Calculated properties

compound & case & theory & remark & local s spin magnetization inside the PAW sphere [electrons] & p-projected spin density integrated over the atomic PAW sphere [electrons] & spin-up minus spin-down d occupation in the atom's PAW sphere [electrons] \\
\hline
a-InGaZnO4 model prepared by cooling at 270 K/ps & Ga atom (neighbours O at 1.82, 1.92, 1.95, 2.00 and 2.02 Å; nearest metal Ga at 2.78 Å; 6.78 Å from the defect) at an O vacancy holding one H (charge 0; as H on metal; the missing O was bonded to 2 In, 1 Ga and 1 Zn; nearest metals Ga at 1.8 Å, Zn at 2.0 Å, In at 2.3 Å, In at 3.6 Å and In at 3.7 Å) & r2SCAN & a learned potential made the glass; this form is never the stable one in HSE06 & 0.004 & 0.004 & 0.002 \\
Ga2O3 with an amorphous structure & Ga atom (neighbours O at 1.88, 1.89 and 1.90 Å; nearest metal Ga at 3.03 Å; 2.27 Å from the defect) with the most spin in its sphere at an O vacancy holding one H (charge 0; as H on metal; the missing O was bonded to 3 Ga; nearest metals Ga at 1.9 Å, Ga at 2.1 Å, Ga at 2.3 Å, Ga at 3.1 Å and Ga at 3.1 Å) & r2SCAN & a learned potential made the glass; this form is never the stable one in HSE06 & 0.183 & 0.097 & 0.008 \\